First-principles data

Zr2Pt9Zn [P4/mmm] by DFT-r2SCAN → states at the Fermi level 0.55 per eV per atom
Ca2IrZn2 [Immm] by DFT-r2SCAN → states at the Fermi level 0.43 per eV per atom
MnPdPt2 [I4/mmm] by DFT-r2SCAN → states at the Fermi level 1.10 per eV per atom
Sr2AlGe [Amm2] by DFT-r2SCAN → states at the Fermi level 0.36 per eV per atom
GaZr2Te4 [C2/m] by r2SCAN+rVV10 → states at the Fermi level 0.39 per eV per atom
HgAs2Cl6 [C2/c] by r2SCAN+rVV10 → states at the Fermi level 0.20 per eV per atom
V6MoFe [Cmmm] by DFT-r2SCAN → states at the Fermi level 1.05 per eV per atom
Zr2TaB6 [P6/mmm] by DFT-r2SCAN → states at the Fermi level 0.20 per eV per atom
Y8AgGe3Te4 [R-3m] by r2SCAN+rVV10 → states at the Fermi level 0.43 per eV per atom
La4PTeS2 [P2/m] by r2SCAN+rVV10 → states at the Fermi level 0.44 per eV per atom
Sc6SbAs2Te3 [C2/m] by DFT-r2SCAN → states at the Fermi level 0.41 per eV per atom
Zr2RhZn2In6 [P4/mmm] by DFT-r2SCAN → states at the Fermi level 0.31 per eV per atom
SrPd12 [I4/mmm] by DFT-r2SCAN → states at the Fermi level 1.47 per eV per atom
AgSbTeSe [Cm] by r2SCAN+rVV10 → states at the Fermi level 0.018 per eV per atom
PaCoAl [P-62m] by DFT-r2SCAN → states at the Fermi level 0.57 per eV per atom
TaVW2 [F-43m] by DFT-r2SCAN → states at the Fermi level 0.86 per eV per atom